[rev-vdW-DF2] InF3 (R-3c): formation energy = -2.57 eV/atom; vs measured: formation enthalpy -1189 kJ/mol
[r2SCAN] Zr2Cu7 (C2/m): density = 8.42 g/cm³, energy above competing phases = 6 meV/atom, cohesive energy = 4.46 eV/atom, states at Fermi level = 0.64 per eV per atom
[PBEsol] GaGe2Sb (I-42d), temperature: 300 (remark: without scattering by electrons): lattice thermal conductivity in its best direction at 300 K by the Boltzmann equation in PBEsol = 17.29 W/(m K), mean lattice thermal conductivity with one isotope of each element at 300 K by the Boltzmann equation in PBEsol = 17.41 W/(m K), lattice thermal conductivity along a at 300 K by the Boltzmann equation in PBEsol = 17.29 W/(m K), lattice thermal conductivity along b at 300 K by the Boltzmann equation in PBEsol = 17.29 W/(m K), lattice thermal conductivity along c at 300 K by the Boltzmann equation in PBEsol = 16.18 W/(m K)
[r2SCAN] Mg8Ru (I4/mmm): net magnetic moment = 0.00 μB/atom
[r2SCAN] Ir2BrCl5 (Cm): formation energy = -0.67 eV/atom
[r2SCAN with the gap of HSE06, with independent particles] wurtzite-derived Zn3MoN4: highest principal long-wave refractive index = 2.63, energy of the single oscillator that stands for its dispersion = 6.1 eV
[Meep, on r2SCAN+rVV10] BaGa3Sn (I4mm): wire-grid extinction ratio at 193 nm = 7.7 dB, wire-grid transmittance at 193 nm = 27 %
[r2SCAN] YMg3Ga2 (Immm): bulk modulus = 54 GPa
[HSE06] Tm2C2Te (C2/m) (remark: 4f levels left out): calculated band gap = 0.00 eV
[r2SCAN] ScAlCO (P63mc): density = 3.58 g/cm³, energy above competing phases = -36 meV/atom, cohesive energy = 6.45 eV/atom
[r2SCAN] CrB-type ThRu: volume = 22.3 Å³/atom
[r2SCAN] ScHf3N (P3m1): formation energy = -0.83 eV/atom
[r2SCAN+rVV10] C4N6 (Cmce): shear modulus = 6 GPa, Young's modulus = 16 GPa
[r2SCAN] LaZnSbO (P4/nmm): lattice thermal conductivity in its best direction at 300 K by the Boltzmann equation in r2SCAN = 4.80 W/(m K)
[linear response in r2SCAN] Sr3Ni2Cu4P6 (Immm): electron-phonon coupling λ = 0.35
[AMSET (on r2SCAN's bands)] calcite-type GaBO3 (R-3c): mobility of electrons in the photodiode = 51.2 cm²/(V s), mobility of holes in the photodiode = 5.0 cm²/(V s)
[r2SCAN] PbFCl-type NdOCl: lattice thermal conductivity along a at 300 K by the Boltzmann equation in r2SCAN = 7.78 W/(m K), lattice thermal conductivity along b at 300 K by the Boltzmann equation in r2SCAN = 7.78 W/(m K), lattice thermal conductivity along c at 300 K by the Boltzmann equation in r2SCAN = 2.12 W/(m K), free path beyond which half of the heat is carried at 300 K by the Boltzmann equation in r2SCAN = 10.6 nm, mean lattice thermal conductivity with one isotope of each element at 300 K by the Boltzmann equation in r2SCAN = 5.98 W/(m K), share of the heat-carrying phonons' scattering that is by four-phonon collisions in r2SCAN at 300 K = 9.7 %
[r2SCAN] MnCuGa (P63/mmc), (11-24) surface: work function = 4.32 eV
[PBEsol] Ti2Mo2C3 (C2/m), (001) surface: surface energy = 2.80 J/m2
[r2SCAN+U] CaCrO4 (I41/amd) (remark: without LO-TO splitting): highest zone-center phonon frequency = 944 cm-1
[r2SCAN] Ta2CrB2 (201) (P4/mbm), NM calculation: work function = 4.59 eV
[G₀W₀@r2SCAN] Ti4Ir3 (P-1): lifetime of electrons at 2 eV by G0W0 = 3.06 fs, inelastic mean free path of electrons at 2 eV by G0W0 = 0.8 nm, inelastic mean free path of electrons at 5 eV by G0W0 = 0.6 nm, lifetime of holes at 2 eV by G0W0 = 8.3 fs, inelastic mean free path of holes at 2 eV by G0W0 = 2.6 nm
[r2SCAN+rVV10] Ge3AsP2 (C2/m): bulk modulus = 34 GPa
[HSE06, on the structure from r2SCAN, of the electrons alone, at long wavelengths] AlSb (F-43m): birefringence in HSE06 = 0.000, refractive index in HSE06 = 3.163; vs measured: refractive index 3.4 (zincblende, at 785 nm)